Simulation summary

We ran r2SCAN meta-GGA on SnSi3 in P-4m2 (at 1 GPa) and found that its unit-cell parameter a is 4.016 Å, its unit-cell edge length c is 5.728 Å, its ρ_calc is 3.648 g/cc, its avg. NN distance rNN is 2.428 Å, its d_min(Sn–first shell) is 2.552 Å and its maximum distance from Sn to its first-shell neighbors is 2.552 Å.
When cubic ruthenium rhodium phosphide (RuRhP) in F-43m, #216 is calculated with HSE12, the electronic density of states near the Fermi level (within about 0.2 eV) is 0.570 states/eV per atom and the average band velocity magnitude at EF is 7.443 10⁵ m/s.
We ran PET-OMAD-S (machine-learned potential) on hexagonal intermetallic AuInSn in P63mc, #186 and found that its frequency of the lowest Γ-point optical mode (negative values denote imaginary frequencies) is 35.48 cm⁻¹.
We ran HSE06 hybrid DFT on orthorhombic Cs3H2F in Immm, #71 (at a pressure of 1.5 GPa) and found that its volume is 28.0 Å^3/atom.
When cubic intermetallic TiNiCuAl in F-43m, #216 (ε_biax = +1% in the (001) plane, all other strains zero) is calculated with HSE12s, the calculated energy gap is 0.00 eV.
When tetragonal ordered Ag2AuTa0.5Nb0.5S4 in P-4m2, #115 is calculated with GGA-PBEsol, the volume is 25.9 Å^3/atom.
We ran vdW-DF3-opt1 on tetragonal intermetallic HfIr in P4/mmm, #123 (at the lattice parameters of NbIr) and found that its electronic density of states near the Fermi level (within about 0.2 eV) is 0.797 states/eV per atom and its average band velocity magnitude at EF is 6.460 10⁵ m/s.
When tetragonal scandium palladium arsenide (ScPd5As) in P4/mmm, #123 is calculated with r2SCAN meta-GGA, the ΔHf is -0.75 eV atom⁻¹.